Calculated properties

PBEsol ΔSCF on r²SCAN geometries predicts that the calcium-hydrogen pair (Ca_Y–H_i) in cubic Y2O3 (charge 0, on the Y site with 6 O at 2.28 Å, atom: Ca with 6 O at 2.28 to 2.45 Å, part of the defect) (remark: such values missed their lab check, which had only other elements) has a ΔE_B(Ca 2p) relative to Ca_Y (q = -1) of 0.34 eV.
transition-state theory with Eckart tunneling on CCSD(T)//ωB97X-D3(BJ) gives the gas-phase proton-transfer reaction SiHI2OCH3 + CH3OH → SiI2(OCH3)2 + H2 (remark: the same calculation in ωB97M-V missed its lab check on rates; its basis overbinds saddles with such heavy atoms, so the barrier is probably too low) a log10 k_HPL at 100 °C (k in cm³/molecule/s) of -30.4, a log10 k_HPL at 200 °C (k in cm³/molecule/s) of -27.2, a log10 k_HPL at 300 °C (k in cm³/molecule/s) of -25.1 and a log10 k_HPL at 400 °C (k in cm³/molecule/s) of -23.6.
DFT-PBEsol predicts that perovskite SrHfO3 with 1 Zn substituting for Hf and 1 O vacancy per 8 formula units (lowest-energy configuration found, zero stress, space group P1, pseudocubic axes a ≤ b ≤ c, single-domain response at 0 K and constant strain) (remark: the same calculation in r2SCAN+rVV10 missed its lab check) has a lowest principal value of the static dielectric constant κ of 23.2, a middle principal value of the diagonalised static permittivity tensor of 27.2 and a static dielectric constant ε_s (largest principal component) of 29.5.
DD-r²SCAN gives the aluminum-carbon pair (Al_Si–C_Si) in β-Si3N4 (total spin moment of 1 μB in the 0 charge state and 0 μB in the -1 charge state, with a metastable structure in the -1 charge state) a (0/-) thermodynamic transition level above the valence band edge of 2.31 eV and a (0/-) thermodynamic transition level below the conduction band edge of 4.64 eV.
r²SCAN ΔSCF on HSE06 geometries gives an N atom (bonded to 3 Ga at 1.81 to 1.89 Å; 2.7 Å from the defect's centre; 1.2 Å into the GaN from the interface at the N face (000-1) of GaN) at an N vacancy (charge +3; 3.3 Å into the GaN from the interface at the N face (000-1) of GaN) in a stack of GaN capped with Si3N4 on its polar surfaces (remark: atoms' shifts narrowly missed their lab check; one small model of the interface; a final state kept from drawing electrons into an empty level) a N 1s binding energy shift referenced to the average in the interior of defect-free GaN of 0.74 eV.
DFT (r2SCAN) gives Cu (fcc) sigma-3 (112)[1-10] symmetric tilt grain boundary containing W (0.63 nm² per solute atom) (remark: only its sign was checked against measurements) a Δ(2γ_int) per solute atom in the Rice-Wang model, solute in the as-cleaved position (negative = embrittling) of 0.82 eV and a Δ(2γ_int), solute left at its as-cleaved site of 0.21 J/m2.
DFT (r2SCAN) gives an O atom (bonded to 3 Ga; 2.95 Å from the defect) at interstitial H (charge -1; as a hydroxyl; nearest metals Ga at 2.4 Å, Ga at 2.6 Å, In at 2.7 Å, Ga at 2.9 Å and In at 2.9 Å) in amorphous indium gallium oxide with an atomic In:Ga ratio of 1:2 (remark: not checked against measurements; a learned potential made the glass; metals trap two of the electrons, and in HSE06 such forms are almost never as stable as charge +1; includes a lasting rearrangement of the glass; without the cell's charged background, about 0.2 eV higher per unit of positive charge; with the core hole its sign may differ) an initial-state O 1s binding energy relative to the average for oxygen in the defect-free film of 0.07 eV and an initial-state contribution to the O 1s binding energy shift, referenced to the same atom with no defect present of 0.53 eV.
binary-encounter-Bethe (BEB) theory on G0W0 levels//ωB97X-D3(BJ) gives gaseous SrBr2 (name: strontium dibromide) (remark: this method missed its lab check) a total electron-impact ionization cross section at the peak of 13.6 Å².
hybrid DFT (HSE06) predicts that Ge on Ti's site in tetragonal BaTiO3 in P4mm (with the pure elements as reservoirs) (remark: the perfect host is probably unstable at 0 K; a hybrid suits this metal reservoir poorly; not checked against measurements) has a formation energy in the +1 charge state with the Fermi level at the valence band maximum of 4.81 eV.
DD-RSH-CAM gives bismuth incorporated on the carbon sublattice in B4C in Cm, No. 8 (Wyckoff 2a site, 6-fold coordinated by B, mean neighbour distance 1.74 Å) a shortest Bi–B separation, defect charge +1 of 1.97 Å, a displacement of Bi from the lattice site in charge state +1 of 0.37 Å, a shortest Bi–B separation, defect charge -1 of 2.02 Å and a displacement of Bi from the lattice site in charge state -1 of 0.44 Å.
LAK on r²SCAN geometries predicts that a Zn atom (bonded to 4 O; 3.48 Å from the defect) at an O vacancy holding two H (charge 0; as two H on metals; the missing O was bonded to 1 Ga and 3 Zn; nearest metals Ga at 1.6 Å, Zn at 2.1 Å, Zn at 2.2 Å, Zn at 3.0 Å and Zn at 3.5 Å) in amorphous gallium zinc oxide with an atomic Ga:Zn ratio of 1:5 (remark: such values missed their lab check; a learned potential made the glass; includes a lasting rearrangement of the glass) has a nuclear quadrupole coupling constant C_Q of ⁶⁷Zn of -15.0 MHz.
HSE06 ΔSCF on r²SCAN+rVV10 geometries predicts that a surface Zr atom (bonded to 8 O; 1.9 Å below the adsorbate-free surface's top heavy atom) beside intact adsorbed BF3 on hydroxylated (-111) surface of monoclinic ZrO2 with 4.5 bridging OH groups per nm² (surface coverage 0.75 nm⁻²) (remark: its lab check passed, but had no case like this; a bond of the surface opens; less sure for a transition metal in a compound) has a ΔBE(Zr 3d5/2) vs. the substrate peak of 0.25 eV.